{"compound": "NaLi2BiCl6", "space_group": "R3", "method": "WC", "min. optical phonon freq. at Γ (imag. as negative) [cm-1]": 76.45}
{"compound": "Mg2Hg3STe4", "space_group": "R3m", "method": "r²SCAN", "min. optical phonon freq. at Γ (imag. as negative) [cm-1]": 14.81}
{"compound": "Pt3SeS3Te2", "space_group": "P3m1", "method": "rVV10", "min. optical phonon freq. at Γ (imag. as negative) [cm-1]": 30.05}
{"compound": "chalcopyrite CdGeAs2", "system": "pressurized to 2 GPa", "method": "PET-MAD-S 1.6+D3(BJ) (machine-learned potential)", "min. optical phonon freq. at Γ (imag. as negative) [cm-1]": 45.05}